Computed values

TiO2-II in Pbcn by PBEsol, with HSE06's band energies (remark: not converged) → momentum scattering time of holes 28 fs, magnitude of the thermoelectric power α for hole doping of 10¹⁸ cm⁻³ within that model 530 μV/K, hole mobility weighted by the density-of-states effective mass to the power 3/2 140 cm²/Vs
Cd2ZnS3 (cadmium zinc sulfide) in Imm2 by PBEsol, with HSE06's band energies → momentum scattering time of holes 18 fs, magnitude of the thermoelectric power α for hole doping of 10¹⁸ cm⁻³ within that model 500 μV/K, hole DOS effective mass from the HSE06 band structure 1.01 m₀, hole mobility weighted by the density-of-states effective mass to the power 3/2 34 cm²/Vs